DFT results

compound; symmetry; theory; atomic volume [Å³/atom]
Nb4CN; Cmmm, No. 65; PET-OMAD-S (machine-learned potential); 13.7